First-principles data

Q: What does LAK on r²SCAN geometries give for an In atom (bonded to 5 O at 2.04 to 2.24 Å) in amorphous In-Ga-O with In:Ga = 2:1 (quenched structure 1, no defects) (remark: such values missed their lab check, which had only other elements; a learned potential made the glass)?
A: The C_Q(¹¹⁵In) is 215 MHz.